Calculated properties

Mg2SeTe (R3m) | PBEsol | Voigt–Reuss–Hill shear modulus: 13.17 GPa | E_VRH: 35.70 GPa | C11: 62.74 GPa | C12: 31.68 GPa | C13: 28.30 GPa
HfTeF2 (P4/mmm) | TPSS | Voigt–Reuss–Hill shear modulus: 39.82 GPa | E_VRH: 103.1 GPa | C11: 218.5 GPa | C12: 9.91 GPa | C13: 10.72 GPa
Mg4Al6O12S (I-43m), on the lattice of Cd4Al6O12S | PBE | Voigt–Reuss–Hill shear modulus: 44.10 GPa | E_VRH: 106.0 GPa | C11: 105.2 GPa | C12: 36.49 GPa | C44: 52.13 GPa
tetra-auricupride (CuAu) | CHGNet 0.3.0 (machine-learned potential) | Voigt–Reuss–Hill shear modulus: 16.13 GPa | E_VRH: 46.55 GPa | C11: 164.4 GPa | C12: 121.6 GPa | C13: 130.0 GPa | C33: 137.1 GPa [lab value: CuAu (fcc, Fm-3m): Young's modulus 102.97 GPa (polycrystal)]
K5NaTe3 (P-62m) | SevenNet-0 (machine-learned potential) | Voigt–Reuss–Hill shear modulus: 7.38 GPa | E_VRH: 19.41 GPa | C11: 29.31 GPa | C12: 16.10 GPa | C13: 5.12 GPa | C33: 47.26 GPa
PbVCs2Cl6 (No. 225) | PET-OMat-S (machine-learned potential) | Voigt–Reuss–Hill shear modulus: 12.26 GPa | E_VRH: 31.83 GPa | C11: 56.61 GPa | C12: 11.07 GPa | C44: 7.89 GPa
calcite-type AlBO3 (R-3c) | r²SCAN | Voigt–Reuss–Hill shear modulus: 153.1 GPa | E_VRH: 375.0 GPa | C11: 534.5 GPa | C12: 149.9 GPa | C13: 93.28 GPa
half-Heusler lithium zinc nitride | CHGNet 0.3.0 (machine-learned potential) | Voigt–Reuss–Hill shear modulus: 35.59 GPa | E_VRH: 97.57 GPa | C11: 207.8 GPa | C12: 84.54 GPa | C44: 24.22 GPa | Poisson's ratio from the Hill-averaged bulk and shear moduli: 0.371